Calculated properties

| Formula | Case | Functional | Remark | ¹¹⁵In isotropic hyperfine coupling constant [MHz] | Principal ¹¹⁵In hyperfine coupling constant of least magnitude [MHz] | ¹¹⁵In A-tensor principal value (middle by absolute value) [MHz] | Largest-magnitude principal value of the ¹¹⁵In hyperfine tensor [MHz] |
|---|---|---|---|---|---|---|---|
| amorphous InGaZnO4 | In atom (neighbours O at 2.09, 2.10, 2.11, 2.18 and 2.30 Å; nearest metal Ga at 2.99 Å; 5.13 Å from the defect) at an O vacancy (charge +1; the missing O was bonded to 1 In, 2 Ga and 1 Zn; nearest metals Ga at 2.0 Å, In at 2.4 Å, Ga at 2.5 Å, Ga at 2.8 Å and Zn at 2.9 Å) | r2SCAN meta-GGA | not checked against measurements; a learned potential made the glass; it may ionize in a larger cell; this method's Ga and In couplings were 30 to 70% too small in two measured radicals; the isotropic part lacks core polarization; this form is never the stable one in HSE06 | 194 | 189 | 190 | 204 |